Simulation summary

[DFT-r2SCAN] monoclinic P21/c ZrO2 with 3.12% Mg substitution on the cation sublattice and, on the O sublattice, 1.56% charge-compensating plus 3.12% uncompensated vacancies, zero stress, one Zr31MgO61 special quasirandom structure (SQS) (remark: not checked against measurements): mean static dielectric constant at fixed strain = 19.9, one third of the trace of the optical dielectric tensor = 5.37, minimum principal value of the static relative permittivity tensor at fixed strain = 16.9, intermediate principal static κ at fixed strain = 20.9, largest principal static dielectric constant at fixed strain = 22.1
[DFT-PBEsol] monoclinic (P21/c) ZrO2 with Sr on 3.12% of the cation sites, compensating vacancies on 1.56% of the O sites and uncompensated vacancies on 1.56% of the O sites, stress-free, one quasi-random Zr31SrO62 cell (remark: not checked against measurements): mean static dielectric constant at fixed strain = 20.9, one third of the trace of the optical dielectric tensor = 5.56, minimum principal value of the static relative permittivity tensor at fixed strain = 17.1, intermediate principal static κ at fixed strain = 21.9, largest principal static dielectric constant at fixed strain = 23.7
[r2SCAN+rVV10] Se-substituted tetragonal HfO2 (P42/nmc) with Se on 3.12% of the anion sites, Hf32O62Se2 periodic cell, no epitaxial constraint, relaxed lattice (remark: this method missed its lab check; the tetragonal cell is distorted, and is tetragonal only on average): mean static dielectric constant at fixed strain = 33.1, minimum principal value of the static relative permittivity tensor at fixed strain = 19.9, intermediate principal static κ at fixed strain = 36.1, largest principal static dielectric constant at fixed strain = 43.3
[r2SCAN+rVV10] V,N-codoped monoclinic HfO2 (P21/c) with V on 12.5% of cation sites and N on 6.25% of anion sites, zero stress, one Hf28V4O60N4 special quasirandom structure (SQS): mean static dielectric constant at fixed strain = 21.2, minimum principal value of the static relative permittivity tensor at fixed strain = 18.4, intermediate principal static κ at fixed strain = 20.9, largest principal static dielectric constant at fixed strain = 24.2
[DFT-HSE06] tetragonal (P42/nmc) HfO2 with Sc on 6.25% of the cation sites and V on 6.25% of the cation sites, stress-free, one quasi-random Hf28Sc2V2O64 cell (remark: the same calculation in r2SCAN+rVV10 missed its lab check; the tetragonal cell is distorted, and is tetragonal only on average; the cell is held, and may deform if free): mean static dielectric constant at fixed strain = 54.5, minimum principal value of the static relative permittivity tensor at fixed strain = 21.7, intermediate principal static κ at fixed strain = 41.4, largest principal static dielectric constant at fixed strain = 100.3
[DFT-r2SCAN] polar orthorhombic (Pca21) Hf0.5Zr0.5O2 with Mg on 3.12% of the cation sites and Ta on 6.25% of the cation sites, zero stress, one Zr15Hf14Ta2MgO64 special quasirandom structure (SQS): mean static dielectric constant at fixed strain = 24.2, static dielectric tensor component ε11 at fixed strain, with 1 along the long axis a = 20.9, strain-clamped static dielectric constant εbb = 26.4, κ along the polar axis c (static, fixed strain) = 25.3
[DFT-PBEsol] a (110) superlattice of perovskite BaTiO3 and BaSnO3, 1 and 1 cation planes in turn, stress-free, space group P4mm, pseudocubic axes a ≤ b, single domain at 0 K and fixed strain (remark: the same calculation in r2SCAN+rVV10 missed its lab check): mean zero-frequency dielectric permittivity ε(0) = 29.0, out-of-plane static dielectric constant = 32.6, total (electronic + ionic) dielectric constant along a = 32.6, b-axis static dielectric constant = 32.6, c-axis static κ = 21.8
[r2SCAN+rVV10] cation–anion co-doped tetragonal ZrO2 (P42/nmc) with V on 6.25% of cation sites and N on 3.12% of anion sites, zero stress, one Zr30V2O62N2 special quasirandom structure (SQS) (remark: this method missed its lab check): mean static dielectric constant at fixed strain = 44.9, minimum principal value of the static relative permittivity tensor at fixed strain = 20.0, intermediate principal static κ at fixed strain = 54.5, largest principal static dielectric constant at fixed strain = 60.3
[DFT-r2SCAN] Al,H-codoped monoclinic Hf0.5Zr0.5O2 (P21/c) with Al on 6.25% of cation sites and H on 3.12% of anion sites, zero stress, one Hf15Zr15Al2O62H2 special quasirandom structure (SQS): mean static dielectric constant at fixed strain = 18.3, minimum principal value of the static relative permittivity tensor at fixed strain = 15.4, intermediate principal static κ at fixed strain = 18.8, largest principal static dielectric constant at fixed strain = 20.8
[DFT-HSE06] 3.12 cat.% Y + 3.12 cat.% Gd co-doped tetragonal ZrO2 (P42/nmc) with compensating O vacancies on 1.56% of O sites, zero stress, one Zr30YGdO63 special quasirandom structure (SQS) (remark: the same calculation in r2SCAN+rVV10 missed its lab check): mean static dielectric constant at fixed strain = 44.1, minimum principal value of the static relative permittivity tensor at fixed strain = 21.0, intermediate principal static κ at fixed strain = 54.5, largest principal static dielectric constant at fixed strain = 57.0
[DFT-r2SCAN] monoclinic P21/c Hf0.5Zr0.5O2 with 3.12% Ca substitution on the cation sublattice and, on the O sublattice, 1.56% charge-compensating plus 1.56% uncompensated vacancies, zero stress, one Zr16Hf15CaO62 special quasirandom structure (SQS) (remark: not checked against measurements): mean static dielectric constant at fixed strain = 18.8, one third of the trace of the optical dielectric tensor = 4.83, minimum principal value of the static relative permittivity tensor at fixed strain = 15.8, intermediate principal static κ at fixed strain = 19.7, largest principal static dielectric constant at fixed strain = 21.0
[DFT-r2SCAN] HfO2 with the monoclinic P21/c structure and dual cation substitution by La (9.38%) and V (9.38%), zero stress, one Hf26La3V3O64 special quasirandom structure (SQS): mean static dielectric constant at fixed strain = 23.8, minimum principal value of the static relative permittivity tensor at fixed strain = 18.6, intermediate principal static κ at fixed strain = 25.1, largest principal static dielectric constant at fixed strain = 27.6